DFT results

According to SevenNet-l3i5 (machine-learned potential), Ir5Ni4 in I4/mmm has an atomic volume of 13.1 Å³ per atom.